Simulation summary

[r2SCAN meta-GGA] Mg6Rh2Au in P-3m1: real part of the dielectric function at 633 nm = -3.2, imaginary part of the dielectric function at 633 nm = 14
[r2SCAN meta-GGA] Zn3Ca4Si in Pmm2, no. 25: real part of the dielectric function at 633 nm = -7.6, imaginary part of the dielectric function at 633 nm = 8.7
[r2SCAN+rVV10] Bi2ZnBa in I4/mmm, no. 139: real part of the dielectric function at 633 nm = 11, imaginary part of the dielectric function at 633 nm = 8.9
[r2SCAN meta-GGA] MnMoNbTa in F-43m, no. 216: real part of the dielectric function at 633 nm = 9.6, imaginary part of the dielectric function at 633 nm = 26